Simulation summary

Crystal; Symmetry; Method; Result
vanadium(III) oxyfluoride; Ama2, no. 40; r2SCAN+U; formation energy per atom -2.84 eV/atom
Na3Ba2NpO6 (sodium barium neptunium oxide); C2/m, no. 12; r2SCAN shifted to the HSE06 gap; "index of refraction at 589 nm almost perpendicular to the ab-plane 1.80; n(589 nm) at 8° from the a axis 1.86; n (E ∥ b, λ = 589 nm) 1.89"
V-Ga-Al compound V3Ga2Al; Cmmm, no. 65; DFT-r2SCAN; "V 3d projected DOS at the Fermi level (states/eV per V atom) 0.80; Ga 4s projected DOS at the Fermi level (states/eV per Ga atom) 0.012; Ga 4p projected DOS at the Fermi level (states/eV per Ga atom) 0.16; Al 3p projected DOS at the Fermi level (states/eV per Al atom) 0.14"
BaTaS3 (barium tantalum sulfide); Pm-3m, no. 221; DFT-r2SCAN; calculated E_gap 0.00 eV
RbBaVS4 (rubidium barium vanadium sulfide); P21/m, no. 11; DFT-HSE06; calculated E_gap 2.50 eV
La2Pt2Si (lanthanum platinum silicide); Immm, no. 71; DFT-r2SCAN; ρλ along the worst axis 31.8 ×10⁻¹⁶ Ω m²
Sc-In-Bi compound Sc5In2Bi; I4/mcm, no. 140; DFT-r2SCAN; "ε2^inter(3 eV) 11; ε2^inter(5 eV) 9.5"
Rb3Fe2Cl9 (rubidium iron chloride); P-3m1, no. 164; r2SCAN+U+rVV10; largest local spin moment inside an integration sphere 3.97 μ_B
Pa2N3Cl; C2/m, no. 12; r2SCAN+rVV10 shifted to the HSE06 gap; "long-wavelength refractive index 2.63; high-frequency dielectric constant 6.89; 589 nm refractive index 2.81; zero-frequency electronic birefringence Δn(0) 0.263; optical anisotropy Δn (589 nm) 0.320; Abbe number 10"
Hf-Mn-Ir compound Hf6MnIr5; Immm, no. 71; DFT-r2SCAN; "L* 73; a* (CIELAB colour) 4; b* 3; C* 5"
Fe2O(PO4); Pnma, no. 62; r2SCAN+U; "EFG tensor eigenvalue Vzz for P -1.25 ×10²¹ V/m²; ηQ(P) 0.33"
KCmSiS4; P21, no. 4; r2SCAN+rVV10; "E_hull 0.0 meV per atom; atomization energy per atom 4.78 eV/atom; calculated density 4.26 g/cm3; total magnetic moment 0.00 μB per formula unit; ΔEf with SOC -1.595 eV/atom"
Ti-Fe compound TiFe; Pm-3m, no. 221; DFT-r2SCAN; "average QTAIM charge of Ti 1.31 e; average QTAIM charge of Fe -1.31 e"
Ac-Pd-Ga compound AcPdGa; P-6m2, no. 187; DFT-r2SCAN; cell volume per atom 25.0 Å³ per atom
Nb-W-Mo compound NbW3Mo4; Pmmm, no. 47; DFT-r2SCAN; "average Bader volume of Nb 14.1 Å³; average Bader volume of W 16.9 Å³; average Bader volume of Mo 15.8 Å³"
W-Mn compound W8Mn; I4/mmm, no. 139; DFT-r2SCAN; calculated E_gap with SO coupling 0.00 eV
ThPu2O6 (thorium plutonium oxide); P-3m1, no. 164; DFT-HSE06; calculated E_gap 2.25 eV
Y2CoZnC (yttrium cobalt zinc carbide); P4/mmm, no. 123; DFT-r2SCAN; "relative change in magnetic moment per unit volumetric strain, (dM/M)/(dV/V) 3.03; K 97.9 GPa"
kalistrontite (potassium strontium sulfate); -; DFT-r2SCAN; energy separation ΔE to the next valence band 0.00 eV
Ag2RuF6 (silver ruthenium fluoride); P42/mnm, no. 136; DFT-r2SCAN; conduction-band effective mass 16.00 m_0
La2GeS5; P21/c, no. 14; DFT-r2SCAN; "effective electron mass in the b direction 1.4 m_0; electron effective mass m* along a direction tilted 19° from the reciprocal axis a* 1.9 m_0; electron effective mass me* at 19° from c 5.3 m_0"
La-Au-Ga compound La8AuGa2; C2/m, no. 12; DFT-r2SCAN; "hyperbolic window width 0.00 eV; average imaginary part of the interband relative permittivity (800–2500 nm) 53"
Ca2NiN2 (calcium nickel nitride); C2/m, no. 12; DFT-r2SCAN; K0 82 GPa
La8PtZn2; C2/m; DFT-r2SCAN; "real part of the dielectric function at 633 nm -12; imaginary dielectric function ε2(633 nm) 24"
Sc3Co2Si3; Cmcm; DFT-r2SCAN; "average QTAIM charge of Sc 1.55 e; average QTAIM charge of Co -0.86 e; average QTAIM charge of Si -0.98 e"
YNiAs; P-6m2; DFT-r2SCAN; "Y 4d projected DOS at the Fermi level (states/eV per Y atom) 0.60; Ni 3d projected DOS at the Fermi level (states/eV per Ni atom) 0.46; As 4s projected DOS at the Fermi level (states/eV per As atom) 0.009; As 4p projected DOS at the Fermi level (states/eV per As atom) 0.21"
C9H10N4O4; P-1, no. 2; r2SCAN+rVV10 shifted to the HSE06 gap; "long-wavelength refractive index 1.95; high-frequency dielectric constant 3.79; 589 nm refractive index 2.16; zero-frequency electronic birefringence Δn(0) 0.826; optical anisotropy Δn (589 nm) 1.181; absorption threshold for vertical transitions at α = 1 μm⁻¹ 2.66 eV"
Cu2ZnSnSe3S; Cm, no. 8; DFT-r2SCAN; "C_abs/V of a small sphere in water (400–700 nm) 7.5 μm²/μm³; C_abs/V of a small sphere in water (700–1350 nm) 4.1 μm²/μm³"
Ta-Nb-Au compound Ta4Nb3Au; Pmmm, no. 47; DFT-r2SCAN; "C_abs/V of a small sphere in water (400–700 nm) 15 μm²/μm³; C_abs/V of a small sphere in water (700–1350 nm) 3.6 μm²/μm³"
rutile manganese difluoride; -; r2SCAN+U; "EFG tensor eigenvalue Vzz for Mn 2.64 ×10²¹ V/m²; ηQ(Mn) 0.15; absolute value of eQV_zz/h at the manganese nucleus 21.0 MHz; max. NQR freq. (Mn) 6.28 MHz; EFG tensor eigenvalue Vzz for F -5.69 ×10²¹ V/m²; ηQ(F) 0.35"
KNaNpO3 (potassium sodium neptunium oxide); P21/m, no. 11; r2SCAN shifted to the HSE06 gap; "absorption threshold for vertical transitions at α = 1 μm⁻¹ 3.04 eV; calculated absorption onset relative to the band gap 0.10 eV; absorption threshold for vertical transitions at α = 10 μm⁻¹ 3.13 eV; α_direct at λ = 589 nm 0.00 per μm; maximum theoretical PV efficiency for a 0.5-micrometer-thick absorber (direct absorption only) 4.1 %"
Pt-Al compound Pt5Al; C2/m, no. 12; DFT-r2SCAN; "minimum platinum–aluminum bond distance d_min 2.62 Å; dNN(Pt–Pt) 2.72 Å"